{"formula": "Pt₂Zr₂La", "sg": "I4/mmm", "xc": "r2SCAN meta-GGA", "EFG V_zz (Pt) [×10²¹ V/m²]": -17.0, "EFG asymmetry parameter η at the Pt site": 0.00}
{"formula": "Al₃Au₂RhZrHf₂", "sg": "Amm2", "xc": "r2SCAN meta-GGA", "EFG V_zz (Au) [×10²¹ V/m²]": -12.9, "EFG asymmetry parameter η at the Au site": 0.21}
{"formula": "IrNiLa₂O₆", "sg": "P1̄", "xc": "r²SCAN+U", "EFG V_zz (Ir) [×10²¹ V/m²]": -30.4, "EFG asymmetry parameter η at the Ir site": 0.26, "absolute value of the nuclear quadrupole coupling constant of iridium [MHz]": 600, "highest nuclear quadrupole resonance frequency of iridium [MHz]": 303}
{"formula": "IrLaSi₂", "sg": "Cmcm", "xc": "r2SCAN meta-GGA", "EFG V_zz (Ir) [×10²¹ V/m²]": 3.91, "EFG asymmetry parameter η at the Ir site": 0.96}
{"formula": "Au₃Mg₆Sr₂", "sg": "P6̄2m", "xc": "r2SCAN meta-GGA", "EFG V_zz (Au) [×10²¹ V/m²]": -8.79, "EFG asymmetry parameter η at the Au site": 0.38}
{"formula": "AuNi₄Y₂Ge₃", "sg": "P4̄m2", "xc": "r2SCAN meta-GGA", "EFG V_zz (Au) [×10²¹ V/m²]": 0.29, "EFG asymmetry parameter η at the Au site": 0.00, "absolute value of the nuclear quadrupole coupling constant of gold [MHz]": 3.84, "highest nuclear quadrupole resonance frequency of gold [MHz]": 1.92}
{"formula": "Sr6AuN", "sg": "C2/m", "xc": "r²SCAN+rVV10", "EFG V_zz (Au) [×10²¹ V/m²]": 9.69, "EFG asymmetry parameter η at the Au site": 0.98, "absolute value of the nuclear quadrupole coupling constant of gold [MHz]": 128, "highest nuclear quadrupole resonance frequency of gold [MHz]": 73.6, "EFG V_zz (N) [×10²¹ V/m²]": 0.25, "EFG asymmetry parameter η at the N site": 0.81}
{"formula": "Hg₂K₃SbO₆", "sg": "C2/m", "xc": "r2SCAN meta-GGA", "EFG V_zz (Hg) [×10²¹ V/m²]": -52.7, "EFG asymmetry parameter η at the Hg site": 0.19, "absolute value of the nuclear quadrupole coupling constant of mercury [MHz]": 493, "highest nuclear quadrupole resonance frequency of mercury [MHz]": 248}
{"formula": "ZnPtPdTi", "sg": "I4̄m2", "xc": "r2SCAN meta-GGA", "EFG V_zz (Pd) [×10²¹ V/m²]": -1.40}
{"formula": "CrFe2Pt", "sg": "I4/mmm", "xc": "r2SCAN meta-GGA", "EFG V_zz (Pt) [×10²¹ V/m²]": -18.0, "EFG asymmetry parameter η at the Pt site": 0.00}
{"formula": "Hf2Co2Ir", "sg": "P4/mbm", "xc": "r2SCAN meta-GGA", "EFG V_zz (Ir) [×10²¹ V/m²]": 21.0, "EFG asymmetry parameter η at the Ir site": 0.00, "absolute value of the nuclear quadrupole coupling constant of iridium [MHz]": 414, "highest nuclear quadrupole resonance frequency of iridium [MHz]": 207}
{"formula": "InNiPt₂", "sg": "I4/mmm", "xc": "r2SCAN meta-GGA", "EFG V_zz (Pt) [×10²¹ V/m²]": 14.3, "EFG asymmetry parameter η at the Pt site": 0.05}